{"formula": "niobium monoxide", "sg": "Pm3̄m, cubic", "case": "at T = 600 K", "xc": "r²SCAN", "remark": "metallic, and in good metals electrons carry most of the heat; by r2SCAN, their part is 40 W/(m K) at 300 K; the lattice part leaves out scattering by electrons, so may be too high", "lattice thermal conductivity (kL) [W/m-K]": 17, "lattice thermal conductivity κl in the absence of isotopic disorder [W/m-K]": 17, "lattice thermal conductivity of a polycrystal with 100 nm grains [W/m-K]": 13, "lattice heat diffusivity [mm²/s]": 5.4, "CV/V [MJ/(m³ K)]": 3.12, "specific-heat-weighted anharmonic phonon linewidth in percent of frequency": 0.98}